Computed values

| crystal | case | theory | remark | result |
|---|---|---|---|---|
| Cu(hfac)(cod)* → Cu(cyclo[CH₂CH₂CHCHCH₂CHCHCH])(hfac)* + H* on θ-CuAl₂(001), Al-terminated, + 3.8 C₂H₅/nm² | 1.83 nm² cell, cod: 1,5-cyclooctadiene, hfac: hexafluoroacetylacetonate | rev-vdW-DF2 | the surface itself rearranges; the layer rearranges into a higher form than its reference, and a lower one may exist | C-H bond length in the transition state (breaking bond) 1.85 Å; abs(ν_imag) at the TS, rigid slab 576 1/cm; transition-state net Bader charge of the adsorbate -3.12 e; change in forward activation energy on including zero-point energy -0.22 eV |
| the reaction HfCp2* → Hf(cyclo[CCHCHCHCH])(Cp)* + H* on Hf/N-terminated HfN(100) | - | rev-vdW-DF2 | - | C-H bond length in the transition state (breaking bond) 1.60 Å; abs(ν_imag) at the TS, rigid slab 851 1/cm; transition-state net Bader charge of the adsorbate -0.88 e; change in forward activation energy on including zero-point energy -0.20 eV |
| reaction Ir(MeCp)(cod)* → Ir(cyclo[CCH2CH2CHCHCH2CH2CH])(MeCp)* + H* on Ir(211) precovered with 7.7 CO per nm² | 1.82 nm² cell, cod: 1,5-cyclooctadiene | rev-vdW-DF2 | - | C-H bond length in the transition state (breaking bond) 1.47 Å; abs(ν_imag) at the TS, rigid slab 818 1/cm; transition-state net Bader charge of the adsorbate 0.37 e; change in forward activation energy on including zero-point energy -0.04 eV |
| reaction CHCCHO* + O* → CHCCO* + OH* on the Rh(100) surface | - | rev-vdW-DF2 | - | C-H bond length in the transition state (breaking bond) 1.39 Å; transition-state H–O distance for the bond being formed 1.20 Å; abs(ν_imag) at the TS, rigid slab 1234 1/cm; transition-state net Bader charge of the adsorbate -0.92 e; change in forward activation energy on including zero-point energy -0.14 eV |
| elementary step CH₃CH(CH₃)OH* → CH₃C(CH₃)OH* + H* on C₂H₅-covered Ru(0001) with 4.9 preadsorbed C₂H₅ per nm² | 1.02 nm² cell | rev-vdW-DF2 | the layer has a lower arrangement that the search missed; the search may have missed a lower arrangement of the layer | C-H bond length in the transition state (breaking bond) 1.59 Å; abs(ν_imag) at the TS, rigid slab 950 1/cm; transition-state net Bader charge of the adsorbate -0.17 e; change in forward activation energy on including zero-point energy -0.19 eV |
| reaction CHNH* → CNH* + H* on Al-terminated D023-ZrAl₃(110) | - | rev-vdW-DF2 | a much lower path may exist | C-H bond length in the transition state (breaking bond) 1.69 Å; abs(ν_imag) at the TS, rigid slab 800 1/cm; transition-state net Bader charge of the adsorbate -2.10 e; change in forward activation energy on including zero-point energy -0.19 eV |
| reaction Ru(acac)2(CO)2* → Ru(CH3C(O)CC(CH3)O)(acac)(CO)2* + H* on Al-terminated RuAl(100) precovered with 2.5 CH3 per nm² | 1.61 nm² cell, acac: acetylacetonate | rev-vdW-DF2 | the barrier may be far too high, as the path may not begin at the reactant's lowest pose | C-H bond length in the transition state (breaking bond) 1.52 Å; abs(ν_imag) at the TS, rigid slab 1150 1/cm; transition-state net Bader charge of the adsorbate -3.15 e; change in forward activation energy on including zero-point energy -0.18 eV |
| reaction Ti(CH3CH(CH3)O)4* → Ti(CH3CH(CH2)O)(CH3CH(CH3)O)3* + H* on Si/Ti-terminated C54-TiSi2(131) (axes a < b < c) | - | rev-vdW-DF2 | - | C-H bond length in the transition state (breaking bond) 1.66 Å; abs(ν_imag) at the TS, rigid slab 859 1/cm; transition-state net Bader charge of the adsorbate -0.98 e; change in forward activation energy on including zero-point energy -0.18 eV |
| the reaction CH3CH2I* → CH2CH2I* + H* on Mo(110) precovered with 1.7 PhEt per nm² | 1.75 nm² cell, PhEt: ethylbenzene | rev-vdW-DF2 | the layer rearranges into a higher form than its reference, and a lower one may exist; the search may have missed a lower arrangement of the layer; the saddle is mainly another motion than the bond's breaking; a reactant or product has no intact minimum; further bonds break past the saddle | C-H bond length in the transition state (breaking bond) 1.18 Å; abs(ν_imag) at the TS, rigid slab 42 1/cm; transition-state net Bader charge of the adsorbate -0.47 e; change in forward activation energy on including zero-point energy -0.08 eV |
| CH₃CCH₂(ads) → CH₃CCH(ads) + H(ads) on Al-terminated NiAl(100) | - | rev-vdW-DF2 | - | C-H bond length in the transition state (breaking bond) 1.76 Å; abs(ν_imag) at the TS, rigid slab 676 1/cm; transition-state net Bader charge of the adsorbate -2.27 e; change in forward activation energy on including zero-point energy -0.10 eV |
| dissociation of adsorbed CH₃CH into adsorbed CH₃C and H on Ni/Si-terminated NiSi(010) (b < a < c setting) | - | rev-vdW-DF2 | - | C-H bond length in the transition state (breaking bond) 1.74 Å; abs(ν_imag) at the TS, rigid slab 916 1/cm; transition-state net Bader charge of the adsorbate -1.41 e; change in forward activation energy on including zero-point energy -0.14 eV |